Task: estimate the DFT (r2SCAN) result for La2Zr2O7 (lanthanum zirconate) in Fd-3m (under biaxial strain of +2.4% in the (111) plane).
Answer: E(ε) − E(0) 15.64 meV/atom and average of the two in-plane principal stresses (tension taken as positive) 6.982 GPa

Task: estimate the PET-OMat-S (machine-learned potential) result for Mg3ZnPb2S4Se2 in P1 (under biaxial strain of -0.75% in the (001) plane).
Answer: E(ε) − E(0) 0.397 meV/atom and average of the two in-plane principal stresses (tension taken as positive) -0.319 GPa